First-principles data

| crystal | symmetry | theory | E_surf [J m-2] |
|---|---|---|---|
| Sc4Zr3O12(1 0 -1) surface | P-1, no. 2 | r²SCAN | 1.2 |
| Y4HfN5(0 0 1) surface | I4, no. 79 | r²SCAN | 1.2 |
| CaNiGe2O6(0 1 0) surface | C2/c, no. 15 | r²SCAN+U | 0.9 |
| Co3Rh3Al2(1 0 3) surface | P4/mmm, no. 123 | r²SCAN | 2.3 |